Calculated properties

formula & case & functional & remark & BE(Al 2p3/2) relative to E_vac of the surface prior to adsorption (single-line experimental calibration) [eV] \\
\hline
amorphous Al2O3 with a surface OH density of 7.2 nm⁻² & surface Al atom (bonded to 5 O, and to O of the adsorbate; 2.0 Å below the adsorbate-free surface's top heavy atom) beside intact adsorbed MeOH, coverage 0.90 per nm² & r²SCAN ΔSCF on r²SCAN+rVV10 geometries & one small patch, and a learned potential made the glass; the surface is metastable, as it has a lower form; its calibration, in a metal, may not carry over & 79.96 \\